According to LAK on r2SCAN geometries, an O atom (bonded to 2 In and 1 Zn; 2.98 Å from the defect) at an O vacancy (charge +2; the missing O was bonded to 1 In and 2 Ga; nearest metals Ga at 1.9 Å, Ga at 2.0 Å, In at 2.4 Å, Ga at 3.3 Å and Ga at 3.5 Å) in reduced-density amorphous InGaZnO4 (ρ = 4.75 g cm⁻³) (remark: such values missed their lab check; a learned potential made the glass) has a quadrupole coupling C_Q of ¹⁷O of 5.74 MHz. According to LAK on r2SCAN geometries, an O atom (bonded to 1 Ga and 3 Zn; 2.96 Å from the defect) at interstitial H (charge +1; as a hydroxyl; nearest metals In at 2.5 Å, In at 2.6 Å, Zn at 2.7 Å, In at 2.8 Å and Zn at 2.8 Å) in amorphous In-Ga-Zn oxide (In:Ga:Zn = 1:1:2) (remark: such values missed their lab check; a learned potential made the glass) has a quadrupole coupling C_Q of ¹⁷O of 2.01 MHz. According to HSE06 on r2SCAN geometries, an O atom (bonded to 2 Ga and 1 Zn; 3.65 Å from the defect) at interstitial H (charge -1; as a hydroxyl; nearest metals Zn at 2.6 Å, Zn at 2.6 Å, Zn at 2.6 Å, Zn at 2.7 Å and Zn at 2.7 Å) in a-Ga-Zn-O (cation ratio Ga:Zn = 2:1) (remark: such values missed their lab check; a learned potential made the glass; metals trap two of the electrons, and in HSE06 such forms are almost never as stable as charge +1; includes a lasting rearrangement of the glass) has a quadrupole coupling C_Q of ¹⁷O of 5.87 MHz. At the LAK on r2SCAN geometries level, an O atom (bonded to 2 In and 1 Zn at 2.04 to 2.08 Å) in a-In-Zn-O (cation ratio In:Zn = 5:1) (sample 2, generated by quenching, no defect introduced) (remark: such values missed their lab check; a learned potential made the glass) shows a quadrupole coupling C_Q of ¹⁷O of 2.51 MHz. According to LAK on r2SCAN geometries, an O atom (bonded to 1 Ga and 2 Zn; 2.68 Å from the defect) at interstitial H (charge -1; as H on metal; nearest metals Zn at 1.6 Å, Zn at 1.8 Å, Ga at 2.8 Å, Ga at 2.9 Å and Ga at 3.1 Å) in amorphous Ga-Zn oxide (Ga:Zn = 1:2) (remark: such values missed their lab check; a learned potential made the glass; usually not the lowest form at this charge) has a quadrupole coupling C_Q of ¹⁷O of 5.06 MHz. At the HSE06 on r2SCAN geometries level, an O atom (bonded to 4 In; 2.67 Å from the defect) at an O vacancy (charge +2; the missing O was bonded to 2 In and 2 Zn; nearest metals Zn at 1.9 Å, In at 2.2 Å, In at 2.3 Å, Zn at 2.5 Å and In at 3.6 Å) in amorphous In-Ga-Zn oxide (In:Ga:Zn = 3:1:2) (remark: such values missed their lab check; a learned potential made the glass) shows a quadrupole coupling C_Q of ¹⁷O of -2.44 MHz. According to HSE06 on r2SCAN geometries, an O atom (bonded to 4 Zn; 3.21 Å from the defect) at interstitial H (charge -1; as a hydroxyl; nearest metals Ga at 2.4 Å, Zn at 2.5 Å, Zn at 2.6 Å, Ga at 2.8 Å and Ga at 3.0 Å) in a-In–Ga–Zn–O with cation ratio In:Ga:Zn = 1:1:4 (remark: such values missed their lab check; a learned potential made the glass; it may ionize in a larger cell; metals trap two of the electrons, and in HSE06 such forms are almost never as stable as charge +1; the sign means little, as η is near 1) has a quadrupole coupling C_Q of ¹⁷O of 2.55 MHz. According to HSE06 on r2SCAN geometries, an O atom (bonded to 1 In, 1 Ga and 2 Zn at 1.96 to 2.17 Å) in a-In–Ga–Zn–O with cation ratio In:Ga:Zn = 1:2:1 (sample 2, generated by quenching, no defect introduced) (remark: such values missed their lab check; a learned potential made the glass) has a quadrupole coupling C_Q of ¹⁷O of 3.86 MHz. According to DFT-r2SCAN, an O atom (bonded to 2 In, 1 Ga and 1 Zn; to 2 In and 1 Ga without the defect; 2.63 Å from the defect) at an O vacancy holding one H (charge +1; as H on metal; the missing O was bonded to 1 In, 1 Ga and 1 Zn; nearest metals Ga at 2.0 Å, Zn at 2.0 Å, In at 2.2 Å, In at 3.2 Å and In at 3.3 Å) in amorphous In-Ga-Zn oxide (In:Ga:Zn = 4:2:3) (remark: such values missed their lab check; a learned potential made the glass; includes a lasting rearrangement of the glass) has a quadrupole coupling C_Q of ¹⁷O of 4.24 MHz and a field-gradient asymmetry η of 0.35. According to DFT-r2SCAN, an O atom (bonded to 3 In and 1 Zn at 1.95 to 2.26 Å) in amorphous In-Ga-Zn oxide (In:Ga:Zn = 10:1:1) (defect-free, quenched sample 2) (remark: such values missed their lab check; a learned potential made the glass) has a quadrupole coupling C_Q of ¹⁷O of -1.67 MHz and a field-gradient asymmetry η of 0.66. At the LAK on r2SCAN geometries level, an O atom (bonded to 3 In and 1 Zn; 3.91 Å from the defect) at interstitial H (charge +1; as a hydroxyl; nearest metals Zn at 2.4 Å, In at 2.5 Å, Zn at 2.6 Å, In at 2.7 Å and Zn at 2.7 Å) in a-In-Zn-O (cation ratio In:Zn = 1:1) (remark: such values missed their lab check; a learned potential made the glass; includes a lasting rearrangement of the glass) shows a quadrupole coupling C_Q of ¹⁷O of -1.95 MHz. According to LAK on r2SCAN geometries, an O atom (neighbours Ga at 1.84 Å (which has 4 O), Zn at 1.84 Å (3 O), Zn at 1.90 Å (4 O); 3.41 Å from the defect) at an O vacancy holding one H (charge +1; as H on metal; the missing O was bonded to 4 Zn; nearest metals Zn at 1.7 Å, Zn at 2.1 Å, Zn at 2.8 Å, Zn at 3.2 Å and Zn at 3.6 Å) in amorphous Ga-Zn oxide (Ga:Zn = 1:5) (remark: such values missed their lab check; a learned potential made the glass; includes a lasting rearrangement of the glass) has a quadrupole coupling C_Q of ¹⁷O of 5.75 MHz and a field-gradient asymmetry η of 0.18. According to DFT-r2SCAN, an O atom (bonded to 4 Ga at 1.90 to 2.11 Å) in am-Ga2O3 (sample 1, generated by quenching, no defect introduced) (remark: such values missed their lab check; a learned potential made the glass) has a quadrupole coupling C_Q of ¹⁷O of 1.81 MHz and a field-gradient asymmetry η of 0.50. According to LAK on r2SCAN geometries, an O atom (bonded to 3 In and 1 Zn; 2.66 Å from the defect) at interstitial H (charge -1; as H on metal; nearest metals In at 1.9 Å, In at 1.9 Å, In at 2.9 Å, Zn at 3.3 Å and Ga at 3.4 Å) in amorphous In-Ga-Zn oxide (In:Ga:Zn = 2:1:1) (remark: such values missed their lab check; a learned potential made the glass; usually not the lowest form at this charge; the sign means little, as η is near 1) has a quadrupole coupling C_Q of ¹⁷O of -2.51 MHz. According to DFT-r2SCAN, an O atom (bonded to 4 In; 3.77 Å from the defect) at an O vacancy (charge 0; the missing O was bonded to 3 In; nearest metals In at 1.7 Å, In at 2.0 Å, In at 2.6 Å, Zn at 3.3 Å and In at 3.6 Å) in amorphous In-Ga-Zn oxide (In:Ga:Zn = 3:1:1) (remark: such values missed their lab check; a learned potential made the glass) has a quadrupole coupling C_Q of ¹⁷O of -3.16 MHz and a field-gradient asymmetry η of 0.85. According to DFT-r2SCAN, an O atom (bonded to 3 In and 1 Ga; 3.31 Å from the defect) at an O vacancy (charge 0; the missing O was bonded to 2 In and 2 Zn; nearest metals In at 1.6 Å, Zn at 1.8 Å, Zn at 2.1 Å, In at 2.3 Å and Ga at 3.7 Å) in a-In–Ga–Zn–O with cation ratio In:Ga:Zn = 5:1:6 (remark: such values missed their lab check; a learned potential made the glass) has a quadrupole coupling C_Q of ¹⁷O of 2.32 MHz and a field-gradient asymmetry η of 0.40.